When the gas-phase oxidative addition of HCl to Ru(CH₂CHCH₂)₂ to form RuH(CH₂CHCH₂)₂Cl is calculated with ωB97X-D3(BJ) (remark: a species has a lower, rearranged form), the internuclear distance R(Cl-H) of the ruptured bond in the reaction product is 2.82 angstrom, the MBO of the broken Cl–H bond in the product is 0.03, the length of the newly formed Ru–Cl bond in the product is 2.34 angstrom, the product Mayer bond order for the newly created Ru–Cl bond is 0.84, the length of the newly formed Ru–H bond in the product is 1.52 angstrom and the product Mayer bond order for the newly created Ru–H bond is 0.94. We ran ωB97X-D3(BJ) on an intermediate of the gas-phase oxidative addition Rh(hfac)(CO) + HCl → RhH(hfac)Cl(CO) (singlet, with both the old and the new bonds; hfac: hexafluoroacetylacetonate) and found that its r(Cl–H) of the scissile bond is 1.40 angstrom, its Cl-H MBO (bond broken on reaction) is 0.70, its Rh-Cl bond distance (bond that forms during the reaction) is 2.39 angstrom, its Mayer bond order (MBO) of the Rh–Cl bond created during the reaction is 0.57, its Rh-H bond distance (bond that forms during the reaction) is 1.80 angstrom and its Mayer bond order (MBO) of the Rh–H bond created during the reaction is 0.31.